First-principles data

HISS gives the HfMo4Ta5 (101) surface (P4/mmm) (12.6 Å film) a DOS within ~0.2 eV of EF of 0.700 states/eV per atom.
r²SCAN gives a neutral Au vacancy in Zr4AuN3 (P63/mmc) (48-atom cell) a DOS within ~0.4 eV of EF of 0.408 states/eV per atom.
LDA predicts that the CoFeNi3 (001) surface (Cmcm) (13.9 Å film) has a work function of 4.8 eV.
HSE06 predicts that Cu3Ga2Hf2Ni (P3m1) has a DOS within ~0.4 eV of EF of 0.316 states/eV per atom.
GAM gives the Co7Rh3 (110) surface (Amm2) (7.8 Å film) a DOS within ~0.2 eV of EF of 1.046 states/eV per atom, an electron spin polarization in an energy window around EF of -68.59 % and a maximum spin magnetic moment on a single atom of 2.031 Bohr magnetons.
r²SCAN gives Ti-site Cu (Cu_Ti) in L12 Pt3Ti (Pm-3m) (1 in 8) a unit-cell parameter a of 3.912 Å, an average distance from the dopant site to its 12 nearest neighbors of 2.784 Å and a relative change in volume per atom of -0.710 %.
HSE06 gives Zn-site Ag (Ag_Zn) in Au7Zn (Fm-3m) (1 in 4) an energy of substitution of 0.4 eV.
PBEsol predicts that neutral interstitial K (K_i) in Ag3C6K2N6Na (P-31m) (54-atom cell, from the pure elements) has an energy of formation of -1.0 eV.
PBEsol gives Fe4PtRe3 (Fmm2) a V/N of 12 Å3/atom.
PBEsol predicts that a neutral N interstitial in Y3Sc2InN6 (P-3m1) (36-atom cell, from the pure elements) has an energy of formation of 2.3 eV.
LDA gives the CoHf2N2 (001) surface (I4/mmm) (11.6 Å film) (remark: doubtful: it includes the strain energy of another functional's geometry) a surface energy per unit area of 2.0 J/m2.
MACE-MPA-0+D3(BJ) (machine-learned potential) predicts that Rb2Se2Te (Cmc2_1) has a V/N of 35 Å3/atom.
PBEsol+DMFT gives a neutral Ta-on-vanadium antisite defect (Ta_V) in Fe4TaV (F-43m) (24-atom cell) a highest long-lived on-site d-electron moment in the paramagnetic (PM) phase of 0.779 Bohr magnetons and a max. instantaneous d moment of 2.033 Bohr magnetons.
HSE06 gives the AlMgPt2 (110) surface (P4/mmm) (4.1 Å film) a DOS within ~0.2 eV of EF of 0.373 states/eV per atom.
HSE06 predicts that Rb2SnBr2Cl4 (I4/mmm) has a theoretical bandgap energy of 3.4 eV.
PET-OMat-S (machine-learned potential) predicts that a neutral Pd-on-Y antisite in Y3PdAl5 (P31m) (27-atom cell, from the pure elements) has an energy of formation of 1.2 eV.